Formula & Method & Energy difference ΔE with respect to the wurtzite phase [meV atom⁻¹] \\
\hline
cubic AlP & LDA & -3.78 \\